DFT results

Crystal, Space group, Case, experimental value, Method, Remark, Result
VPb2I6, C2/m, -, -, LDA, -, volume 36.6 Å^3/atom
Ir5Ru3, #123, -, -, LDA, doubtful: it includes the strain energy of another functional's geometry, formation energy from the elements -0.03 eV atom⁻¹
TaNb2V2, Cm, -, -, HSE06, -, computed electronic band gap 0.00 eV
Rb2ZrF4Cl2, #12, using the Rb2TiF4Cl2 cell parameters, -, GGA-PBEsol, without LO-TO splitting, highest phonon wavenumber at q = 0 (without LO–TO splitting) 560 cm-1
bct In, -, "ε_[110] = +0.8%, uniaxial", "unstrained In (I4/mmm): density = 7.362 g/cm³ (293 K); unstrained In (tetragonal, I4/mmm): a = 3.251, c = 4.947 Å (299 K)", r²SCAN, -, lattice parameter a 3.219 Å; lattice constant c 5.085 Å; volumetric mass density 7.236 g/cm3; average nearest-neighbor distance ⟨dNN⟩ 3.219 Å; shortest In–X distance (X in the first shell) 3.219 Å; maximum first-shell bond length around indium 3.420 Å
baddeleyite TiO2, -, -, "TiO2 (phase not stated): refractive index = 2.9 (at 488 nm, 298 K); TiO2 (rutile, P42/mnm): electronic permittivity = 7 (single crystal, direction not clearly stated)", r²SCAN, -, lowest zone-centre optic mode frequency (negative when imaginary) 132.8 cm-1; mean electronic dielectric constant ε∞ 6.899; static refractive index n(0) averaged over directions 2.627
Li2RbPSe4, #121, -, -, HSE06, -, computed electronic band gap 2.54 eV
TiRh2In, #123, -, -, HSE06, -, formation energy from the elements -0.88 eV atom⁻¹
Rb2AuAgSe2, #12, -, -, GGA-PBEsol, -, CBM effective mass 0.30 m0
SnGe12Si3, P3m1, -1.5% biaxial strain in the (0001) plane, -, r²SCAN, -, total energy per atom referenced to zero strain 5.642 meV per atom; average of the two in-plane principal stresses (tension taken as positive) -2.671 GPa
NaCaCdP, #216, -, -, r²SCAN, -, volume 23.1 Å^3/atom
Ta4CoCuAl4, #38, -, -, GGA-PBEsol, -, electronic density of states near the Fermi level (within about 0.2 eV) 0.628 states/eV per atom; spin polarisation in the vicinity of the Fermi level -0.28 %; maximum spin magnetic moment on a single atom 0.280 Bohr magnetons